First-principles data

Compound & Space group & System & Method & Remark & Density of states within about 0.4 eV of the Fermi level [states/eV per atom] \\
\hline
YBr & P-3m1 & La_{Y} defect, with 12.5% lanthanum & r2SCAN+D3(BJ) & doubtful: the cells may differ in a second way, such as a distortion that only some of them made, so their differences needn't come from the stated change & 0.799 \\
TiPtS4 & P-3m1 & Ga substituting for Ti, 1 in 4 & r2SCAN+rVV10 & - & 0.153 \\
Ti3TaSi3Ge & Pmm2 & with -1.2% equibiaxial strain parallel to (001) in the ordered crystal's frame & PBE & - & 0.588 \\
SnCu2Ag & Amm2 & As_{Sn} defect (site 2 of 2), with 25% arsenic & PBEsol & - & 0.275 \\
Ti3WO8 & Cmmm & V_{O}^{0} defect (site 2 of 3), 24 atoms/cell & PBEsol & doubtful & 0.496 \\
PbMg2 & Fm-3m & - & PBE+D3 & - & 0.146 \\
Si2CGe & P-4m2 & V_{C}^{0} defect, (001) biaxial strain ε = -1% (indexed on the ordered crystal's axes), 32 atoms per cell & PBE & - & 0.294 \\
PdBa2O3 & Immm & - & r2SCAN & - & 0.095 \\